Simulation summary

formula & symmetry & case & theory & remark & result \\
\hline
Ga3P2As & I-4m2 & -1% biaxial strain in the (001) plane & PET-OMat-S (machine-learned potential) & without LO-TO splitting & highest optical phonon frequency at Γ 358 cm⁻¹ \\
Ni₂SbSn & P6̄m2 & - & HSE & - & DOS within ~0.4 eV of EF 0.335 states/eV per atom \\